Computed values

Calculations on AgPdZn3 [C2/c] (at a pressure of 2.5 GPa) with PET-OMAD-S (machine-learned potential) yield a lowest Γ-point phonon frequency excluding acoustic modes (imaginary reported as negative) of 37.67 1/cm.

With DFT (PBEsol), we obtain for K3ORb3S2 [Fmm2] a harmonic average of the effective mass of holes over crystal directions of 0.812 m0.

With DFT (r2SCAN), we obtain for GaNiPdTi [F-43m] a density of states within about 0.2 eV of the Fermi energy of 0.785 states/eV per atom and a Fermi velocity averaged over the Fermi surface of 3.178 10⁵ m/s.

Calculations on Ge2ZrTiO8 [Cmm2] with DFT (PBEsol) yield a lowest Γ-point phonon frequency excluding acoustic modes (imaginary reported as negative) of 42.57 1/cm.